DFT results

According to r²SCAN, Pd8Nb2Ta in C2/m has a 450 nm reflectance of 54 %, a 550 nm reflectance of 55 %, a 633 nm reflectance of 55 % and a 650 nm reflectance of 54 %.
According to r²SCAN, AlRhFeMn in P-4m2 has a μ_0M_s of 0.46 T and a spin polarisation at the Fermi level of -60 %.
According to r²SCAN, Al5GaBa5 in P-6m2 has a DOS at the Fermi level of 0.49 per eV per atom.
At the r²SCAN shifted to the HSE06 gap level, WCaON2 in Pmc21 shows a long-wavelength refractive index of 2.66, a clamped-ion dielectric permittivity ε(∞) of 7.07, a refractive index at 589 nm of 2.90, a zero-frequency electronic birefringence Δn(0) of 0.402, a birefringence (λ = 589 nm) of 0.603 and a threshold energy for direct absorption of 1 per micrometer of 2.64 eV.